Crystal, System, Functional, Remark, Result
LaAlO3 glass, "one He atom, at rest in the lowest-energy site of one cell, centered 2.49 Å from the nearest atom of the pristine glass, shortest contact He–O 2.57 Å", r2SCAN+rVV10, a learned potential made the glass; a lower site may be missing, Bader charge of He -0.03 e; largest displacement of an atom of the glass 0.09 Å; strain energy of the glass 0.01 eV
one additional He atom incorporated in an amorphous Ta4N5 matrix, "in one cell, at the highest saddle of the easiest endless path, with nearby atoms Ta 1.88, N 2.10, Ta 2.11, Ta 2.28 Å away", DFT-r2SCAN, a learned potential made the glass, Bader charge of He -0.12 e; rough partial volume of He 6.2 Å³; largest displacement of a host atom (one of Ta) 0.36 Å